We ran HSE06 on a neutral Ir-on-Au antisite in AuIrV6 (Pm-3) (calculated in a cell of 32 atoms) and found that its electronic density of states near the Fermi level (within about 0.4 eV) is 0.686 states/eV per atom.

When a neutral Al vacancy (site 3 of 3) in Zr2NiAl8 (P4/mmm) (44-atom cell) is calculated with optB88-vdW, the electronic density of states near the Fermi level (within about 0.4 eV) is 0.373 states/eV per atom.

When Au substituting for Ni (14-fold site) in GeNi2 (P63/mmc) (site fraction 1/24) is calculated with HSE06, the electronic density of states near the Fermi level (within about 0.4 eV) is 0.377 states/eV per atom.

When a neutral C interstitial in Au3In (Pm-3m) (calculated in a cell of 32 atoms) is calculated with HSE06, the electronic density of states near the Fermi level (within about 0.4 eV) is 0.277 states/eV per atom.